Calculated properties

ZnSn2S3 in I4/mmm by r2SCAN+rVV10 -> electronic DOS in a window of about ±0.2 eV centered on the Fermi energy 0.069 states/eV per atom
BiSnInAg3 in R3, sheared by +4.5% between the [0001] and [1-100] axes by MS-PBEl -> electronic DOS in a window of about ±0.2 eV centered on the Fermi energy 0.355 states/eV per atom
rhombohedral bismuth, under uniaxial strain of -1.5% in the [11-20] direction by WC (remark: doubtful: the k-mesh, or the interpolation on it, may be too coarse) -> electronic DOS in a window of about ±0.2 eV centered on the Fermi energy 0.127 states/eV per atom
Pd4TiSc3 in I4/mmm, (001)-plane biaxial strain: -2% by DFT (PBEsol) -> electronic DOS in a window of about ±0.2 eV centered on the Fermi energy 0.952 states/eV per atom, energy difference ΔE with respect to the unstrained lattice 4.892 meV per atom, average in-plane stress (σ_xx + σ_yy)/2 (tensile > 0) -2.106 GPa
Ga4InAlCu2La2 in Pmm2, (100) plane strained biaxially by +1.5%, remaining dimensions unchanged by DFT (r2SCAN) -> electronic DOS in a window of about ±0.2 eV centered on the Fermi energy 0.275 states/eV per atom, energy difference ΔE with respect to the unstrained lattice 5.442 meV per atom, average in-plane stress (σ_xx + σ_yy)/2 (tensile > 0) 2.834 GPa
Au2Rh3IrLa4 in Cm, under uniaxial strain of +2.25% in the [100] direction by HISS+SOC -> electronic DOS in a window of about ±0.2 eV centered on the Fermi energy 0.458 states/eV per atom
Co2YBaO5 in P4/mmm, spin-restricted by DFT-LDA -> electronic DOS in a window of about ±0.2 eV centered on the Fermi energy 1.078 states/eV per atom
MoSi2-type AlCr2 by optB88-vdW -> electronic DOS in a window of about ±0.2 eV centered on the Fermi energy 0.854 states/eV per atom, mean carrier speed at the Fermi energy 2.759 10⁵ m/s
Al4Hf2Y in I4/mmm, (001)-plane biaxial strain: -1.6% by DFT-LDA -> electronic DOS in a window of about ±0.2 eV centered on the Fermi energy 0.809 states/eV per atom
copper peroxide in R-3m by r2SCAN+rVV10 -> electronic DOS in a window of about ±0.2 eV centered on the Fermi energy 0.876 states/eV per atom, mean carrier speed at the Fermi energy 2.308 10⁵ m/s
Hf2InN in R3m by DFT (r2SCAN) -> electronic DOS in a window of about ±0.2 eV centered on the Fermi energy 0.353 states/eV per atom, mean carrier speed at the Fermi energy 5.087 10⁵ m/s
SnSe3 in P4/nmm by r2SCAN-L (remark: doubtful: it relaxed to a cell whose proportions differ from the given one's by over 8%) -> electronic DOS in a window of about ±0.2 eV centered on the Fermi energy 0.360 states/eV per atom
Ge2Si in P63/mmc by revTPSS -> electronic DOS in a window of about ±0.2 eV centered on the Fermi energy 0.430 states/eV per atom
TaCaN2 in I41/amd by DFT (PBEsol) -> electronic DOS in a window of about ±0.2 eV centered on the Fermi energy 0.300 states/eV per atom, Hill-averaged shear modulus G_H 127.0 GPa, Young's modulus (Voigt–Reuss–Hill average) 317.3 GPa, C11 439.3 GPa, C12 108.0 GPa, C13 80.77 GPa
In4Ag5 in I4/mmm by DFT (r2SCAN) -> electronic DOS in a window of about ±0.2 eV centered on the Fermi energy 0.330 states/eV per atom
W5Ge in Cmmm, lattice parameters set to V5Ge values by DFT (r2SCAN) -> electronic DOS in a window of about ±0.2 eV centered on the Fermi energy 0.572 states/eV per atom
Ag5ZrSc4 in P4/mmm by rev-vdW-DF2 -> electronic DOS in a window of about ±0.2 eV centered on the Fermi energy 0.979 states/eV per atom
tungsten tetraboride in Immm by HISS+SOC -> electronic DOS in a window of about ±0.2 eV centered on the Fermi energy 0.056 states/eV per atom
RuZrAs in P31m, lattice parameters set to ZrRuP values by DFT (r2SCAN) -> electronic DOS in a window of about ±0.2 eV centered on the Fermi energy 0.594 states/eV per atom
WRu2Co in Pmm2 by optB88-vdW -> electronic DOS in a window of about ±0.2 eV centered on the Fermi energy 0.838 states/eV per atom
SnZnS in P3m1, lattice parameters set to HgSnS values by DFT-LDA -> electronic DOS in a window of about ±0.2 eV centered on the Fermi energy 0.348 states/eV per atom, mean carrier speed at the Fermi energy 6.728 10⁵ m/s
PdMg2Sr in Cmcm, lattice parameters set to SrMg2Cu values by DFT (r2SCAN) (remark: doubtful: the k-mesh, or the interpolation on it, may be too coarse) -> electronic DOS in a window of about ±0.2 eV centered on the Fermi energy 0.620 states/eV per atom
FeSmGe in P4/nmm by DFT (PBEsol) -> electronic DOS in a window of about ±0.2 eV centered on the Fermi energy 3.935 states/eV per atom, degree of spin polarisation around E_F 86.37 %, maximum site-projected spin moment 5.613 μB
Ir3CeB in Pm-3m, (001) plane strained biaxially by -2.4%, remaining dimensions unchanged by DFT (PBEsol) (remark: doubtful) -> electronic DOS in a window of about ±0.2 eV centered on the Fermi energy 1.559 states/eV per atom
TiCo2As2 in P-3m1, +1.5% uniaxial strain along [1-100], other dimensions held by DFT (r2SCAN) -> electronic DOS in a window of about ±0.2 eV centered on the Fermi energy 0.746 states/eV per atom, energy difference ΔE with respect to the unstrained lattice 2.292 meV per atom, uniaxial stress σ (positive in tension) 3.648 GPa
SnAlPt2Ca in P4/nmm, under uniaxial strain of +2% in the [110] direction by WC -> electronic DOS in a window of about ±0.2 eV centered on the Fermi energy 0.550 states/eV per atom
Co3Ni in P63/mmc by TPSS -> electronic DOS in a window of about ±0.2 eV centered on the Fermi energy 0.633 states/eV per atom, degree of spin polarisation around E_F -51.80 %, maximum site-projected spin moment 1.659 μB
Ga2Ru3Mo3 in R3m, (0001)-plane biaxial strain: +3% by optB88-vdW -> electronic DOS in a window of about ±0.2 eV centered on the Fermi energy 0.445 states/eV per atom
Mo2SnS3Se3 in P3m1 by LAK -> electronic DOS in a window of about ±0.2 eV centered on the Fermi energy 0.272 states/eV per atom
CuCoRhIr in P3m1 by revTPSS -> electronic DOS in a window of about ±0.2 eV centered on the Fermi energy 0.894 states/eV per atom, mean carrier speed at the Fermi energy 3.687 10⁵ m/s, degree of spin polarisation around E_F 7.43 %, maximum site-projected spin moment 1.950 μB
LaPdSi2 in Cmcm, +2.25% biaxial strain in the (001) plane, other dimensions held by r2SCAN+SOC -> electronic DOS in a window of about ±0.2 eV centered on the Fermi energy 0.394 states/eV per atom
Pt5PdFe3Mn in Pmm2, lattice parameters set to MnFe3PdNi5 values by BEEF-vdW -> electronic DOS in a window of about ±0.2 eV centered on the Fermi energy 1.000 states/eV per atom, degree of spin polarisation around E_F 13.28 %, maximum site-projected spin moment 2.716 μB